* dizirconium silicide (Pnma, No. 62): PBEsol average DOS within approximately ±0.4 eV of the Fermi level 0.997 states/eV per atom
* Ba2Al2O5 (P4/mmm, No. 123): rigid-ion Morse (force field) single-crystal elastic constant C11 159.1 GPa, single-crystal elastic constant C12 160.9 GPa, single-crystal elastic constant C13 71.05 GPa, single-crystal elastic constant C33 202.7 GPa, single-crystal elastic constant C44 69.05 GPa
* CdPtSn (F-43m, No. 216): PBEsol bulk modulus B 109 GPa
* Y5HfN6 (C2/m, No. 12), P = 5 GPa: MS0 average DOS within approximately ±0.4 eV of the Fermi level 0.117 states/eV per atom
* hexagonal Mn3Ge, under uniaxial strain of +1.5% in the [0001] direction: PBEsol calculated band gap 0.0 eV [measured: unstrained Mn3Ge (phase not stated): band gap = 0 eV (a metal, no gap)]
* Hf2MoCd (P4/mmm): LDA volume 19 Å³/atom
* MoCr5AlGa (Pmm2), -2.4% biaxial strain in the (001) plane: r2SCAN a-axis lattice constant 4.504 angstrom, length of lattice vector b 4.507 angstrom, c-axis lattice parameter 4.732 angstrom, density 7.824 g/cm3, ⟨dNN⟩ 2.335 angstrom, shortest Al–neighbor distance in the first coordination shell 2.508 angstrom
* Hf2TiSiC4 (P3m1, No. 156), ordered P3m1 structure with 30% unlike-atom pairs: GW (G₀W₀@HSE06) calculated band gap 1.1 eV
* C5H5FAtN (P21/m): r2SCAN+D4 (remark: doubtful) hole effective mass (harmonic mean over directions) 2.139 m0
* SrLaLiSTe2 (Cmcm, No. 63): PBEsol volume 28 Å³/atom
* PtWSe4 (C2/m, No. 12): SCAN+rVV10 average DOS within approximately ±0.2 eV of the Fermi level 0.495 states/eV per atom
* Mg2Ni3As (R-3m, No. 166): PBEsol volume 13 Å³/atom
* Si3GeC2 (Cmc21), +0.5% uniaxial strain along [100]: MACE-MPA-0 (machine-learned potential) elastic strain energy 0.153 meV/atom, uniaxial stress (tension positive) 0.769 GPa
* NbRh4Al (F-43m, No. 216), at the lattice parameters of NbCo4Al: PBEsol average DOS within approximately ±0.2 eV of the Fermi level 0.680 states/eV per atom, Hill-averaged shear modulus GH 186.9 GPa, Hill-averaged Young's modulus 510.7 GPa, single-crystal elastic constant C11 836.5 GPa, single-crystal elastic constant C12 536.3 GPa, single-crystal elastic constant C44 216.5 GPa
* CaRu2BSi2 (P4/mmm): PBEsol formation energy per atom -0.6 eV atom⁻¹
* BaSr2Ti3O9 (P-3m1, No. 164), under uniaxial strain of +1.6% in the [11-20] direction: mBJ (remark: doubtful: the result may have an error that comes from the set-up or the analysis) hole effective mass (harmonic mean over directions) 1.425 m0
* Mn3Fe2Ni2 (R3m, No. 160): SevenNet-l3i5 (machine-learned potential) bulk modulus B 305 GPa
* Ge3Si (P21/m), +2% biaxial strain in the (001) plane, other dimensions held: GFN1-xTB (tight binding) lowest optical phonon frequency at Γ (imaginary shown as negative) 52.23 1/cm
* Cs2CaZn2S4 (C2/m, No. 12): r2SCAN+SOC volume 27 Å³/atom
* Zn5HgTe6 (P1, No. 1): LDA (remark: doubtful: it includes the strain energy of another functional's geometry) formation energy per atom -0.2 eV atom⁻¹
* Cd4ZnHgS6 (P1, No. 1): PBEsol volume 24 Å³/atom
* PdNi2 (P-3m1, No. 164): PBEsol volume 12 Å³/atom
* PuIr3B2 (P6/mmm, No. 191): LDA total magnetic moment per atom 0.9 μ_B/atom
* InB4N3P2 (R3m, No. 160): PET-MAD-S 1.6 (machine-learned potential) volume 10 Å³/atom